First-principles data

* amorphous SiO2 with 4.1 OH/nm², band of the antisymmetric C-H stretch of CH3 bonded to O (the higher in wavenumber of 2 such; 3 modes per cell) at the reacting site after the step O-H* + O-Hf(OMe)3* → (O)2Hf(OMe)2* + MeOH (earlier: Hf(OMe)4 monomer binds at O-H and loses OMe as MeOH), simulation cell of 1.5 nm²: DFT-PBEsol (remark: one small patch, and a learned potential made the glass; the product may have lower forms) avg. bond length (stretching bonds) 1.106 Å